First-principles data

Q: What does PBEsol give for the band of the antisymmetric Si-O stretch of O bonded to two Si (one mode per cell) at the reacting site after the step O-H* + SiH2I2 → O-SiH2I* + HI on low-cristobalite SiO2(101) (single-silanol coverage: 4.9 nm⁻²) (lateral cell size 1.6 nm²) (remark: not checked against measurements; the product may have lower forms; rough, from few k-points)?
A: The absolute IR intensity A per cell (E ∥ surface, both directions summed) is 150 km/mol.

Q: What does rev-vdW-DF2 give for the band of the bend of SiH bonded to three Si (6 modes per cell) at the reacting site before the step Si-H* + SiMe3(NMe2) → Si-SiMe3* + HNMe2 on hydrogen-terminated silicon (110) with one hydrogen atom on every surface atom (lateral cell size 1.3 nm²) (remark: not checked against measurements)?
A: The out-of-plane IR intensity per cell is 3.6 km/mol.